PBEsol gives the (100) Ni2CaO5 surface (Pmmn) (slab thickness = 8.9 Å) (remark: doubtful: the cells may be in different spin or electronic states, so their differences needn't come from the stated change) a net magnetic moment μ of 0.04 Bohr magnetons per atom.

mBEEF predicts that ZrNbFe2Co2 (Imm2) (remark: doubtful) has a net magnetic moment μ of 0.66 Bohr magnetons per atom.